rev-vdW-DF2 gives SiBr4 adsorbed on Si-terminated NbSi2(10-12) a longest Br-Si bond length within the adsorbate of 2.22 Å.